First-principles data

- clean Al(111), C atom (bonded to 2 C and O) of intact adsorbed acetylacetone (enol), coverage 0.91 per nm²: PBEsol ΔSCF on r2SCAN+rVV10 geometries (remark: its lab check passed, but had no case like this) binding energy E_b of the carbon 1s level with respect to the Fermi energy after calibration to one experimental line 285.76 eV
- Si(100)-(2×1), with one H on each dimer atom, reaction MoOF4 → MoOF4* (in which the surface's Si-H bond parts), 1.18 nm² cell: HSE06-D3(BJ)//r2SCAN+rVV10 (remark: r2SCAN+rVV10 missed its lab check on barriers; a higher saddle may lie on the way; a spin crossing wasn't calculated; its electronic state is in doubt; the path was followed in a higher electronic state) TS energy relative to separated reactants 0.73 eV
- deprotonation of [Sb(C2H4NO2)(OH)2(H2O)] to [Sb(C2H4NO2)(OH)3]⁻ and H⁺ in aqueous solution, ligand, in any protonation state: glycinate: ωB97M-V/SMD//B3LYP-D4 with no outer waters and a literature proton hydration energy (remark: this method missed its lab check; the method's mean absolute error on like measurements is 4.1 log units) negative base-10 logarithm of the acid dissociation constant at 25 °C 8.2, standard molar Gibbs energy of reaction at 25 °C 46.8 kJ/mol
- nickel monoaluminide (NiAl) in Pm-3m, no. 221, free-standing 0.61 nm thick (110) film, 3 atomic layers, with 8.6 O atoms/nm² adsorbed in an ordered layer on the top face: PBEsol on rescaled r2SCAN geometries (remark: this method missed its lab check on elements' work functions) average work function of the top and bottom surfaces 5.25 eV
- electron-induced dipolar dissociation of gaseous PdOF into F⁻ and PdO⁺: PBE0-D3(BJ)//ωB97X-D3(BJ) (remark: not checked against measurements) minimum energy thermochemically required for the reaction at 0 K 9.39 eV
- clean Re(0001), etch step HCl(g) → Cl (on 3 Re) + H (on 3 Re) (HCl breaking its H-Cl bond), 1.05 nm² cell: RPBE//r2SCAN+rVV10 (remark: not checked against measurements; the saddle may be that of another motion) reaction barrier with respect to the adsorbed reactant 0.00 eV, TS energy relative to separated reactants 0.14 eV, E_a,rev 1.78 eV, effective activation energy E_a,eff (largest uphill climb from any state to a later one) 0.14 eV
- initially bare Ni(110), after adsorbing 8.8 H per nm², reaction 1/2 H2(g) → H(surface), 0.68 nm² cell: RPBE//r2SCAN+rVV10 (remark: r2SCAN+rVV10 missed its lab check; its electronic state is in doubt) average reaction energy from zero to this coverage -0.23 eV, avg. reaction energy, initial coverage 5.9 nm⁻², final coverage as stated -0.19 eV
- gaseous AcOMe, name: methyl acetate: binary-encounter-Bethe (BEB) theory on Hartree-Fock orbitals with an ωB97M-V threshold (remark: not checked against measurements) σ_ion (total, electron impact, 100 eV) 9.60 Å², σ_ion (total, electron impact, 200 eV) 8.06 Å², σ_ion (total, electron impact, 500 eV) 4.93 Å², σ_ion (total, electron impact, 1000 eV) 3.04 Å²
- non-crystalline Si3N4 with 4.3 surface NH2 and 4.3 surface NH per square nanometer, reaction N-H* + Mo(cht)(CO)3 → N-Mo(CO)3(cht·H)* (Mo(cht)(CO)3 = tricarbonyl(cycloheptatriene)molybdenum), 1.16 nm² cell: r2SCAN+rVV10 (remark: this method missed its lab check on barriers; a higher saddle may lie on the way; a lower path may exist; its edge-sharing tetrahedra may be unusually reactive; one patch of a glass that a learned potential made; the slab has a lower form) energy barrier with respect to the adsorbed state 1.78 eV, TS energy relative to separated reactants 0.86 eV
- amorphous HfO2 with 6.7 OH/nm², reaction Hf(NMe2)4 → HfC8H24N4(H)* (in which the surface's O-H bond parts, with what it took from the surface in brackets; Hf(NMe2)4 = tetrakis(dimethylamido)hafnium) at a full inhibitor layer of hexafluoroacetylacetone (enol) (bound by Hhfac + OH* → C5HO2F6* + H2O; 2.5 per nm²), 1.19 nm² cell, gas at 10 Pa: transition-state theory on rev-vdW-DF2//r2SCAN+rVV10 (remark: not checked against measurements; an unconfirmed saddle; one patch of a glass that a learned potential made; other bonds change too; the product can fall back, so it assumes a further step that takes 1 s; with estimated vibrations) log10 of net reaction events per site per second at 150 °C, disregarding competing reactions -22.0, log10 of net reaction events per site per second at 250 °C, disregarding competing reactions -21.7, log10 of net reaction events per site per second at 350 °C, disregarding competing reactions -21.6
- the reaction SiHCl3* → SiHCl2* + Cl* on Ir(111): rev-vdW-DF2 (remark: it probably has a faster way to split; the saddle is mainly another motion than the bond's breaking) d_TS(Cl-Si), breaking bond 2.07 angstrom, imaginary frequency of the transition state (magnitude, rigid slab) 154 1/cm, Bader charge on the adsorbate in the transition state (net) 0.00 e, ZPE correction to the forward barrier -0.01 eV
- Ca2MgPd2 in Immm, (010) top surface, current along [100], single crystal with fully diffuse surfaces: r2SCAN + a Boltzmann size-effect model (remark: not checked against measurements; its bulk resistivity comes from a calculation that missed its lab check) ρ_film (5 nm, 295 K) 16.7 μΩ cm, ρ_film (10 nm, 295 K) 11.6 μΩ cm, ρ_film (20 nm, 295 K) 8.83 μΩ cm
- bare Ru(0001), reaction Hf(NMe2)4 → Hf(NMe2)3* + NMe2* (Hf(NMe2)4 = tetrakis(dimethylamido)hafnium) at a full inhibitor layer of ethanethiol (bound by EtSH → C2H5S* + ½ H2; 6.3 per nm²), 1.57 nm² cell, gas at 10 Pa: transition-state theory on r2SCAN+rVV10 (remark: not checked against measurements; a structure isn't fully relaxed; from a constrained structure, not a true saddle; the final products' energy is unknown; with estimated vibrations) log10 of net reaction events per site per second at 150 °C, disregarding competing reactions -54.9, log10 of net reaction events per site per second at 250 °C, disregarding competing reactions -45.7, log10 of net reaction events per site per second at 350 °C, disregarding competing reactions -39.4
- bimolecular oxidative-addition reaction between RhH(CO)3(g) and HI(g) producing RhH2I(CO)3(g): CCSD(T)//ωB97X-D3(BJ) (remark: the same calculation in ωB97M-V missed its lab check on activation energies; part of the path wasn't followed, so the barrier may be higher; its basis overbinds saddles with such heavy atoms, so the barrier is probably too low) 298 K enthalpy of the transition structure on the singlet PES relative to infinitely separated reactants -21.9 kJ/mol
- amorphous Al2O3 with 7.2 OH/nm², inhibitor layer of acetic acid (bound by AcOH + OH* → C2H3O2* + H2O), 1.11 nm² cell, 0.9 molecules per nm²: r2SCAN+rVV10 (remark: one patch of a glass that a learned potential made; the slab has a lower form) slab HOMO energy vs. vacuum -6.09 eV, conduction-band edge of the slab with respect to the vacuum level -1.55 eV
- gaseous NF2⁻, singlet, anion of: nitrogen difluoride: B2GP-PLYP-D3(BJ)//ωB97X-D3(BJ) singlet–triplet splitting ΔE_ST (triplet minus singlet, no ZPE) 0.22 eV
- osmium (Os) in P63/mmc, no. 194, free-standing 3.02 nm thick (0001) film, 14 atomic layers: RPBE on rescaled r2SCAN geometries (remark: not checked against measurements) energy per atom relative to the bulk crystal at 0 K 0.163 eV/atom, excess energy normalized by the nominal surface area at 0 K 2.76 J/m²
- vitreous Si4O5N2, one Ar atom, at one cell's lowest site, centred 3.15 Å from the nearest atom of the undisturbed glass, closest contact Ar to O 3.17 Å: r2SCAN on r2SCAN+rVV10 geometries (remark: not checked against measurements; a learned potential made the glass) incorporation energy relative to the isolated gas species (negative if bound) -0.05 eV
- bixbyite In2O3 in Ia-3, Si on In's site next to a vacancy of In, charge -2, on the In site with 6 O at 2.18 Å and the In site with 6 O at 2.13 to 2.23 Å, atom: Si with 4 O at 1.63 to 1.68 Å, part of the defect: PBEsol ΔSCF on r2SCAN geometries (remark: such values missed their lab check; the frozen core may make Si's shifts 10 to 20% too large) Si 2p XPS chemical shift vs. Si on the In site (q = +1) -1.49 eV
- 4H-SiC(0001) with bilayer-height steps and H termination away from the reaction site, reaction SiH4(g) → SiH3* + H* (dissociative adsorption; SiH3 goes to the C atom and H to the Si atom) at an atom of a step's edge and the lower terrace's nearest (bare C and bare Si), 2.62 nm² cell: RPBE//r2SCAN+rVV10 (remark: r2SCAN+rVV10 missed its lab check on barriers) activation energy with respect to the adsorbed reactant 0.33 eV, transition state energy with respect to the isolated reactants 0.47 eV, reverse reaction barrier 2.94 eV, maximum uphill energy along the reaction pathway, from any state to any later one 0.47 eV
- non-crystalline In–Ga–Zn oxide with [In]:[Ga]:[Zn] = 2:3:1, In atom (bonded to 5 O and 1 H; to 6 O without the defect; 1.89 Å from the defect) at an O vacancy holding one H (charge +1; as H on metal; the missing O was bonded to 2 In and 1 Ga; nearest metals Ga at 1.7 Å, In at 2.1 Å, In at 3.3 Å, In at 3.5 Å and Ga at 3.6 Å): r²SCAN (remark: not checked against measurements; a learned potential made the glass; without the cell's charged background, about 0.2 eV higher per unit of positive charge; with the core hole its sign may differ) initial-state chemical shift of the In 1s binding energy from its mean in the defect-free film 0.20 eV, defect-induced initial-state shift in the In 1s binding energy of the same atom 0.32 eV
- two-atom system of uncharged Ru and Ag in free space, lowest electronic state found: scalar-relativistic r2SCAN HOMO energy at 2.4 Å -4.24 eV
- clean Co(0001), reaction CoCp2 → C10H9Co* + H* (by C-H scission; CoCp2 = bis(cyclopentadienyl)cobalt) at a full inhibitor layer of acetylacetone (enol) (bound by Hacac → C5H7O2* + ½ H2; 2.7 per nm²), 1.47 nm² cell: rev-vdW-DF2//r2SCAN+rVV10 (remark: not checked against measurements; the inhibitors move aside, over an unknown barrier) TS energy relative to separated reactants 1.87 eV, energy barrier with respect to the adsorbed state 2.46 eV, shift of the transition-state energy by the inhibitor, inhibited less uninhibited surface, each at its best site 2.92 eV
- gas-phase reaction YFCl2 → YCl2 + F: a collision-limit estimate on CCSD(T)//PBE0-D3(BJ) (remark: not checked against measurements) common logarithm of an upper bound on the high-pressure-limit rate constant in s⁻¹ at 200 °C -55.8, common logarithm of an upper bound on the high-pressure-limit rate constant in s⁻¹ at 300 °C -43.1, common logarithm of an upper bound on the high-pressure-limit rate constant in s⁻¹ at 400 °C -34.2